First-principles data

Task: estimate the DFT (r2SCAN) result for CVMo (space group P3m1) (1 + 1 superlattice).
Answer: formation enthalpy -0.39 eV per atom

Q: What does revTPSS give for V6PdPt (space group P-4m2, No. 115) (2 + 2 superlattice) (remark: doubtful: it includes the strain energy of another functional's geometry)?
A: The formation enthalpy is -0.28 eV per atom.

Q: What does DFT (PBEsol) give for W4B3C3 (space group Amm2, No. 38) (1 + 1 superlattice)?
A: The formation enthalpy is 0.30 eV per atom.

Task: estimate the SevenNet-l3i5 (machine-learned potential) result for cubic perovskite YAlO3 (space group Pm-3m).
Answer: formation enthalpy -3.19 eV per atom
In experiments on YAlO3 (perovskite, Pnma), the formation enthalpy is -1813.4 kJ/mol, or -3.7589 eV/atom (298 K).